DFT results

compound  theory  remark  reaction energy (each species adsorbed separately) [eV]
cyclo[C(CH₂CH₃)CH₂CH₂CH₂CH₂]* ⟶ cyclo[C(CH₂CH₃)CH₂CH₂CH₂CH]* + H* on CoSi₂(111) with Si termination  rev-vdW-DF2  not checked against measurements  0.32